Calculated properties

Calculations on monoclinic Nb2MoWSe8 (Pm) with r2SCAN+D3(BJ) yield a volume of 21.1 Å³ per atom.

Calculations on orthorhombic LaCoSn4 (Cmcm) with DFT (r2SCAN) yield a volume of 23.6 Å³ per atom.

With DFT-LDA, we obtain for D022 zirconium trialuminide a volume of 16.9 Å³ per atom.

With DFT (r2SCAN), we obtain for rhombohedral MgTa2Pt4Zn (R-3m) a volume of 16.0 Å³ per atom.

With DFT (PBEsol), we obtain for ZnCdGe2P2As2 (C2) a volume of 22.3 Å³ per atom.

Calculations on Ti2Nb3Ni5 (P4/mmm) with DFT (PBEsol) yield a volume of 13.5 Å³ per atom.

With DFT (r2SCAN), we obtain for tetragonal La8As4Sb3P (I4/mmm) (+3% uniaxial deformation along [001]) a volume of 32.3 Å³ per atom.

Calculations on monoclinic Co3NiAl2 (Cm) (biaxially strained by +1.6% in the (100) plane) with MACE-MPA-0 (machine-learned potential) yield a volume of 11.7 Å³ per atom.

Calculations on MoAu5 (Cmmm) with SevenNet-l3i5 (machine-learned potential) (remark: not the ground state) yield a volume of 18.0 Å³ per atom.

With MS2, we obtain for cubic TiTcPtAl (F-43m) a volume of 14.3 Å³ per atom.

Calculations on rhombohedral W2CrMn3 (R-3m) with DFT (PBEsol) yield a volume of 12.2 Å³ per atom.

With hybrid DFT (HSE06), we obtain for spinel cadmium gallate (Fd-3m) (at p = 4 GPa) a volume of 11.3 Å³ per atom.

Calculations on InGa6As3Sb4 (R3m) (-1% biaxial strain in the (0001) plane) with DFT (r2SCAN) yield a volume of 26.7 Å³ per atom.

Calculations on LuCrB4 (Cmmm) with PET-OMat-S (machine-learned potential) yield a volume of 9.4 Å³ per atom.

With DFT-LDA, we obtain for tetragonal Rb2MnBr4 (I4/mmm) (remark: not the ground state) a volume of 31.2 Å³ per atom.

Calculations on cubic LiTaIrAl (F-43m) with DFT (PBEsol) yield a volume of 14.2 Å³ per atom.

Calculations on Cu3AsTe4 (I-42m) with optB88-vdW yield a volume of 28.3 Å³ per atom.

With DFT (r2SCAN), we obtain for monoclinic La4GeAsTe2 (P2/m) (biaxially strained by +0.5% in the (010) plane) a volume of 32.6 Å³ per atom.

With hybrid DFT (HSE06), we obtain for tetragonal Al5PtNi2 (I4/mmm) a volume of 13.3 Å³ per atom.

With OFR2, we obtain for tetragonal Sc2O (I4_1/amd) a volume of 15.3 Å³ per atom.

Calculations on hexagonal U2Fe3Si (P6_3/mmc) with DFT-LDA yield a volume of 13.3 Å³ per atom.

Calculations on rhombohedral CoPdSn6 (R-3) with SevenNet-0 (machine-learned potential) yield a volume of 24.3 Å³ per atom.

Calculations on monoclinic HfTi3Co2Au2 (Cm) (at p = 5 GPa) with MACE-MPA-0 (machine-learned potential) yield a volume of 15.5 Å³ per atom.

With vdW-DF-cx, we obtain for tetragonal SrMg6Al2 (P4/mmm) (biaxially strained by -0.75% in the (001) plane) a volume of 24.3 Å³ per atom.

With DFT (r2SCAN), we obtain for Hf5Te4 (I4/m) (+1% biaxial strain in the (001) plane) a volume of 24.3 Å³ per atom.

Calculations on Rh5TlAl4 (P4/mmm) with DFT (PBEsol) yield a volume of 14.0 Å³ per atom.

Calculations on cubic Cs2NpCl6 (Fm-3m) with DFT (PBEsol) yield a volume of 32.6 Å³ per atom.

With SevenNet-0 (machine-learned potential), we obtain for hexagonal Mn3ZnGe2 (P6/mmm) a volume of 14.9 Å³ per atom.

Calculations on BaSe2Mo2O11 (Cmc21) (+1.5% biaxial strain in the (010) plane) with PET-MAD-S 1.6 (machine-learned potential) yield a volume of 15.6 Å³ per atom.

Calculations on tetragonal Pb2SnHf3O9 (P4/mmm) with DFT (PBEsol) yield a volume of 13.8 Å³ per atom.

With optB88-vdW, we obtain for tetragonal BaPbIrGe2 (I4mm) a volume of 24.8 Å³ per atom.

Calculations on monoclinic CoZn2Se2O9 (P2_1/m) with PBE+U yield a volume of 14.1 Å³ per atom.